Computed values

DD-RSH-CAM with spin-orbit coupling gives tetragonal ordered Mg0.5Hg0.5SnP2 (space group I-4, No. 82) a calculated excess of the least direct gap over the band gap by DD-RSH-CAM of 0.00 eV. r2SCAN's bands fitted to HSE06's (with spin-orbit coupling) predicts that chalcopyrite silver aluminum diselenide has a band gap of the bands used, in HSE06 with spin-orbit coupling of 2.27 eV. DFT-r2SCAN gives tetragonal Al1 Mn1 Sn1 (space group P4/nmm, No. 129) a shear modulus of 46 GPa and a Young's modulus of 113 GPa. r2SCAN with the coupling to phonons gives orthorhombic Ca1 Cu1 Ga4 (space group Cmcm, No. 63) a Sommerfeld coefficient γ in r2SCAN of 6.11 mJ/(mol K²). DFT-r2SCAN gives Pd5InTe (space group P4/mmm) a density of 10.47 g/cm³, an energy above competing phases of 2 meV/atom, a cohesive energy of 4.04 eV/atom and a states at Fermi level of 0.40 per eV per atom. r2SCAN's bands fitted to HSE06's (with spin-orbit coupling) gives orthorhombic ordered Mg0.25Cd0.75Te (space group Amm2, No. 38) a band gap of the bands used, in HSE06 with spin-orbit coupling of 1.64 eV. BSE on r2SCAN predicts that orthorhombic In1 N1 O1 Zn1 (space group Pca21, No. 29) has a linear dichroism of the N K edge of 0.88 Mb and a depth of the N K edge's first peak under the conduction band by the Bethe-Salpeter equation of -2.9 eV. DFT-r2SCAN predicts that cubic Lu2 Mg1 Te4 (space group Fd-3m, No. 227) has a volume of 33.8 Å³/atom.